DFT results

diamond (C), bromine substitutional (Br(C)), charge +1, no free-carrier scattering, 1e20 defects/cm³ / r²SCAN + T-matrix and Boltzmann transport (remark: this method missed its lab check on dopants that give free carriers) / lattice thermal conductivity at 300 K (free paths limited by boundaries to 20 nm): 58.0 W/(m K) / lattice thermal conductivity at 300 K (free paths limited by boundaries to 100 nm): 137 W/(m K) / lattice thermal conductivity at 300 K (free paths limited by boundaries to 1000 nm): 226 W/(m K)
bixbyite In2O3 (space group Ia-3), interstitial H, charge +1, no free-carrier scattering, 1e20 defects/cm³ / HSE06 (partly with r²SCAN force constants) + T-matrix and Boltzmann transport (remark: the same calculation in r2SCAN missed its lab check on dopants that give free carriers; the defect's scattering is probably a little low) / lattice thermal conductivity at 300 K (free paths limited by boundaries to 20 nm): 3.65 W/(m K) / lattice thermal conductivity at 300 K (free paths limited by boundaries to 100 nm): 5.97 W/(m K) / lattice thermal conductivity at 300 K (free paths limited by boundaries to 1000 nm): 9.88 W/(m K)
4H-SiC (space group P63mc), Se on C's site, 4H polytype, hexagonal (h) C site, charge +2, no free-carrier scattering, averaged over directions / PBEsol (partly with r²SCAN force constants) + T-matrix and Boltzmann transport (remark: the same calculation in r2SCAN missed its lab check on dopants that give free carriers; the defect's scattering is probably a little low) / lattice thermal conductivity at 300 K (1e17 defects/cm³): 422 W/(m K) / lattice thermal conductivity at 300 K (1e18 defects/cm³): 398 W/(m K) / lattice thermal conductivity at 300 K (1e19 defects/cm³): 309 W/(m K) / lattice thermal conductivity at 300 K (1e20 defects/cm³): 166 W/(m K)
wurtzite BeO (space group P63mc), hydrogen incorporated on the oxygen sublattice (H(O)), charge +1, no free-carrier scattering, 1e20 defects/cm³, averaged over directions / HSE06 (partly with r²SCAN force constants) + T-matrix and Boltzmann transport (remark: the same calculation in r2SCAN missed its lab check on dopants that give free carriers) / lattice thermal conductivity at 300 K (with only the defect's mass change): 303 W/(m K)
MgO, chlorine incorporated on the oxygen sublattice (Cl(O)), charge +1, no free-carrier scattering / r²SCAN + T-matrix and Boltzmann transport (remark: this method missed its lab check on dopants that give free carriers; the defect's scattering is probably a little low) / lattice thermal conductivity at 300 K (1e17 defects/cm³): 53.8 W/(m K) / lattice thermal conductivity at 300 K (1e18 defects/cm³): 53.6 W/(m K) / lattice thermal conductivity at 300 K (1e19 defects/cm³): 52.2 W/(m K) / lattice thermal conductivity at 300 K (1e20 defects/cm³): 43.4 W/(m K) / lattice thermal conductivity at 300 K (1e21 defects/cm³): 25.7 W/(m K)
GaP, magnesium interstitial defect (Mg(i)), charge +2, no free-carrier scattering / PBEsol (partly with r²SCAN force constants) + T-matrix and Boltzmann transport (remark: the same calculation in r2SCAN missed its lab check on dopants that give free carriers; the defect's scattering is probably a little low) / lattice thermal conductivity at 300 K (1e17 defects/cm³): 96.8 W/(m K) / lattice thermal conductivity at 300 K (1e18 defects/cm³): 95.7 W/(m K) / lattice thermal conductivity at 300 K (1e19 defects/cm³): 86.5 W/(m K) / lattice thermal conductivity at 300 K (1e20 defects/cm³): 53.8 W/(m K) / lattice thermal conductivity at 300 K (1e21 defects/cm³): 24.3 W/(m K)
ZnInGaO4 (space group R3m), fluorine incorporated on the oxygen sublattice (F(O)), ordered model, (1 Ga + 3 Zn)-coordinated O site, charge +1, no free-carrier scattering, 1e20 defects/cm³, averaged over directions / PBEsol (partly with r²SCAN force constants) + T-matrix and Boltzmann transport (remark: the same calculation in r2SCAN missed its lab check on dopants that give free carriers; the real, disordered material conducts heat much less well) / lattice thermal conductivity at 300 K (with only the defect's mass change): 23.2 W/(m K)
β-Si3N4, arsenic incorporated on the nitrogen sublattice (As(N)), 6h N site, charge +2, As relaxed off the site, like an interstitial beside a vacancy, no free-carrier scattering, 1e20 defects/cm³, averaged over directions / HSE06 (partly with r²SCAN force constants) + T-matrix and Boltzmann transport (remark: the same calculation in r2SCAN missed its lab check on dopants that give free carriers; the defect's scattering is probably a little low; this method makes the pure crystal's conductivity far too high) / lattice thermal conductivity at 300 K (with only the defect's force-constant change): 69.6 W/(m K)
AlN, phosphorus incorporated on the aluminum sublattice (P(Al)), charge -2, P relaxed off the site, no free-carrier scattering, 1e20 defects/cm³, averaged over directions / HSE06 (partly with r²SCAN force constants) + T-matrix and Boltzmann transport (remark: the same calculation in r2SCAN missed its lab check on dopants that give free carriers; the defect's scattering is probably a little low) / lattice thermal conductivity at 300 K (free paths limited by boundaries to 20 nm): 24.3 W/(m K) / lattice thermal conductivity at 300 K (free paths limited by boundaries to 100 nm): 43.7 W/(m K) / lattice thermal conductivity at 300 K (free paths limited by boundaries to 1000 nm): 62.5 W/(m K)
Si, indium substitutional (In(Si)), charge -1, no free-carrier scattering, 1e20 defects/cm³ / r²SCAN + T-matrix and Boltzmann transport (remark: this method missed its lab check on dopants that give free carriers) / lattice thermal conductivity at 300 K (free paths limited by boundaries to 20 nm): 13.4 W/(m K) / lattice thermal conductivity at 300 K (free paths limited by boundaries to 100 nm): 25.9 W/(m K) / lattice thermal conductivity at 300 K (free paths limited by boundaries to 1000 nm): 39.5 W/(m K)
cubic BAs (space group F-43m), magnesium interstitial defect (Mg(i)), charge +2, no free-carrier scattering, 1e20 defects/cm³ / PBEsol (partly with r²SCAN force constants) + T-matrix and Boltzmann transport (remark: the same calculation in r2SCAN missed its lab check on dopants that give free carriers; from a small supercell, whose images affect the defect strongly) / lattice thermal conductivity at 300 K (with only the defect's force-constant change, as if it had no mass): 178 W/(m K)
zinc blende Ge0.5Si0.5, iron incorporated on the germanium sublattice (Fe(Ge)), ordered model, neutral / HSE06 (partly with r²SCAN force constants) + T-matrix and Boltzmann transport (remark: the same calculation in r2SCAN missed its lab check; from a small supercell, whose images affect the defect strongly; the real, disordered material conducts heat much less well) / lattice thermal conductivity at 300 K (1e17 defects/cm³): 133 W/(m K) / lattice thermal conductivity at 300 K (1e18 defects/cm³): 132 W/(m K) / lattice thermal conductivity at 300 K (1e19 defects/cm³): 123 W/(m K) / lattice thermal conductivity at 300 K (1e20 defects/cm³): 82.3 W/(m K) / lattice thermal conductivity at 300 K (1e21 defects/cm³): 32.1 W/(m K)
cassiterite (SnO2), hydrogen incorporated on the oxygen sublattice (H(O)), charge +1, no free-carrier scattering, averaged over directions / HSE06 (partly with r²SCAN force constants) + T-matrix and Boltzmann transport (remark: the same calculation in r2SCAN missed its lab check on dopants that give free carriers; the defect's scattering is probably a little low) / lattice thermal conductivity at 300 K (1e17 defects/cm³): 47.7 W/(m K) / lattice thermal conductivity at 300 K (1e18 defects/cm³): 47.2 W/(m K) / lattice thermal conductivity at 300 K (1e19 defects/cm³): 44.0 W/(m K) / lattice thermal conductivity at 300 K (1e20 defects/cm³): 31.2 W/(m K) / lattice thermal conductivity at 300 K (1e21 defects/cm³): 12.8 W/(m K)
zinc blende BN, oxygen incorporated on the nitrogen sublattice (O(N)), charge +1, no free-carrier scattering, 1e20 defects/cm³ / PBEsol (partly with r²SCAN force constants) + T-matrix and Boltzmann transport (remark: the same calculation in r2SCAN missed its lab check on dopants that give free carriers) / lattice thermal conductivity at 300 K (with only the defect's mass change): 860 W/(m K)
α-Al2O3 (space group R-3c), manganese incorporated on the aluminum sublattice (Mn(Al)), charge +1, 3 unpaired electrons, no free-carrier scattering, 1e20 defects/cm³, averaged over directions / r²SCAN + T-matrix and Boltzmann transport (remark: this method missed its lab check on dopants that give free carriers; the defect's scattering is probably a little low; leaves out scattering by the defect's spin or reorientation) / lattice thermal conductivity at 300 K (with only the defect's force-constant change): 38.0 W/(m K)
wurtzite ZnO (space group P63mc), Cd on Zn's site, neutral, averaged over directions / PBEsol (partly with r²SCAN force constants) + T-matrix and Boltzmann transport (remark: the same calculation in r2SCAN missed its lab check) / lattice thermal conductivity at 300 K (1e17 defects/cm³): 46.3 W/(m K) / lattice thermal conductivity at 300 K (1e18 defects/cm³): 46.0 W/(m K) / lattice thermal conductivity at 300 K (1e19 defects/cm³): 43.3 W/(m K) / lattice thermal conductivity at 300 K (1e20 defects/cm³): 33.0 W/(m K) / lattice thermal conductivity at 300 K (1e21 defects/cm³): 17.1 W/(m K)
GaAs, aluminum interstitial defect (Al(i)), charge +1, no free-carrier scattering, 1e20 defects/cm³ / PBEsol (partly with r²SCAN force constants) + T-matrix and Boltzmann transport (remark: the same calculation in r2SCAN missed its lab check on dopants that give free carriers; the defect's scattering is probably a little low) / lattice thermal conductivity at 300 K (with only the defect's force-constant change, as if it had no mass): 20.8 W/(m K)
AlSb, tin incorporated on the antimony sublattice (Sn(Sb)), charge -1, no free-carrier scattering / r²SCAN + T-matrix and Boltzmann transport (remark: this method missed its lab check on dopants that give free carriers; the defect's scattering is probably a little low; the change in the bonds probably reaches beyond the atoms calculated) / lattice thermal conductivity at 300 K (1e17 defects/cm³): 62.8 W/(m K) / lattice thermal conductivity at 300 K (1e18 defects/cm³): 62.7 W/(m K) / lattice thermal conductivity at 300 K (1e19 defects/cm³): 61.4 W/(m K) / lattice thermal conductivity at 300 K (1e20 defects/cm³): 52.9 W/(m K) / lattice thermal conductivity at 300 K (1e21 defects/cm³): 32.3 W/(m K)
AlAs, iron incorporated on the aluminum sublattice (Fe(Al)), neutral, 5 unpaired electrons, 1e20 defects/cm³ / HSE06 (partly with r²SCAN force constants) + T-matrix and Boltzmann transport (remark: the same calculation in r2SCAN missed its lab check; leaves out scattering by the defect's spin or reorientation) / lattice thermal conductivity at 300 K (with only the defect's mass change): 76.0 W/(m K) / lattice thermal conductivity at 300 K (with only the defect's force-constant change): 63.5 W/(m K)
InP, chlorine incorporated on the phosphorus sublattice (Cl(P)), charge +2, no free-carrier scattering, 1e20 defects/cm³ / PBEsol (partly with r²SCAN force constants) + T-matrix and Boltzmann transport (remark: the same calculation in r2SCAN missed its lab check on dopants that give free carriers; the defect's scattering is probably a little low) / lattice thermal conductivity at 300 K (with only the defect's force-constant change): 18.6 W/(m K)